Computed values

Q: What does DFT-r2SCAN give for Ba3HfTi2O9 (space group Pmm2, #25)?
A: The electron effective mass is 0.88 m_e.

Q: What does DFT-PBE give for ScAlO3 (space group R3c, #161) (under uniaxial strain of +3.6% in the [11-20] direction, other dimensions fixed) (remark: doubtful)?
A: The electron effective mass is 2.87 m_e.